Simulation summary

wurtzite aluminum nitride (P63mc), P-on-Al substitution, total magnetic moment 0 μB for q = 0 and 1 μB for q = -1
functional: HSE06
remark: one charge is never the lowest (negative U)
total mass-weighted distortion ΔQ (0/-1): 3.19 amu^½ Å
largest shift in atomic position between the relaxed 0 and -1 charge states: 0.48 Å

quartz (silica) (P3221), defect pair of a P-on-Si substitution and a Si-site vacancy, total magnetic moment 1 μB for q = -2 and 0 μB for q = -3, metastable configuration at q = -3
functional: DD-r²SCAN
remark: one charge is never the lowest (negative U); an unsure charge correction
total mass-weighted distortion ΔQ (-2/-3): 5.66 amu^½ Å
largest shift in atomic position between the relaxed -2 and -3 charge states: 0.68 Å

c-silicon, defect pair of a substitutional Al dopant and a substitutional Se dopant, total magnetic moment 0 μB for q = +1 and 1 μB for q = 0
functional: HISS
total mass-weighted distortion ΔQ (+1/0): 0.87 amu^½ Å
largest shift in atomic position between the relaxed +1 and 0 charge states: 0.07 Å

4H-silicon carbide, defect pair of an As-on-Si substitution and a Cl-on-C substitution, on the hexagonal C and hexagonal Si sites, magnetic moment 0 μB in the +2 charge state and 1 μB in the +1 state, metastable configuration at charge +2
functional: HSE06
remark: depends on the cell's size
total mass-weighted distortion ΔQ (+2/+1): 1.38 amu^½ Å
largest shift in atomic position between the relaxed +2 and +1 charge states: 0.24 Å